Simulation summary

With Boltzmann equation in r2SCAN, we obtain for SrBaO2 (space group R-3m) a fractional contribution of intermode tunnelling to κph at T = 300 K from the phonon Boltzmann equation in r2SCAN of 5.71 %, a lattice thermal conductivity anisotropy κ_max/κ_min at 300 K (r2SCAN) of 1.02, a smallest principal value of the lattice thermal conductivity tensor at 300 K calculated with the r²SCAN functional of 3.94 W/(m·K), a mean phonon Γ/ω (r2SCAN, 300 K) of 4.7 % and a Tr(κL)/3 at 300 K from DFT (r2SCAN) and the Boltzmann transport equation of 3.96 W/(m·K).
With Boltzmann equation in r2SCAN, we obtain for BaInAlTe4 (space group P4/nbm) a fractional contribution of intermode tunnelling to κph at T = 300 K from the phonon Boltzmann equation in r2SCAN of 4.92 %, a highest-to-lowest directional ratio of lattice thermal conductivity κl at 300 K obtained by solving the BTE with r2SCAN force constants of 1.69, a lowest principal lattice thermal conductivity at 300 K from the phonon Boltzmann equation with r2SCAN force constants of 1.28 W/(m·K), a r2SCAN BTE mode-averaged phonon linewidth normalized by frequency at 300 K of 1.50 % and an average lattice thermal conductivity at 300 K (r2SCAN) of 1.58 W/(m·K).
With Boltzmann equation in r2SCAN, we obtain for ZnHgMg2Se4 (space group I-42m) a fractional contribution of intermode tunnelling to κph at T = 300 K from the phonon Boltzmann equation in r2SCAN of 3.66 %, a highest-to-lowest directional ratio of lattice thermal conductivity κl at 300 K obtained by solving the BTE with r2SCAN force constants of 1.23, a lowest principal lattice thermal conductivity at 300 K from the phonon Boltzmann equation with r2SCAN force constants of 2.22 W/(m·K), a r2SCAN BTE mode-averaged phonon linewidth normalized by frequency at 300 K of 1.92 % and an average lattice thermal conductivity at 300 K (r2SCAN) of 2.56 W/(m·K).
With Boltzmann equation in r2SCAN, we obtain for SnWO4 (space group Pnna) a fractional contribution of intermode tunnelling to κph at T = 300 K from the phonon Boltzmann equation in r2SCAN of 34.14 %, a lattice thermal conductivity anisotropy κ_max/κ_min at 300 K (r2SCAN) of 1.19, a smallest principal value of the lattice thermal conductivity tensor at 300 K calculated with the r²SCAN functional of 1.52 W/(m·K), a mean phonon Γ/ω (r2SCAN, 300 K) of 6.9 % and a Tr(κL)/3 at 300 K from DFT (r2SCAN) and the Boltzmann transport equation of 1.67 W/(m·K).